DFT results

[HISS] Zr2VMo2 (R-3m): density of electronic states g(E) within roughly 0.2 eV on either side of the Fermi level = 0.758 states/eV per atom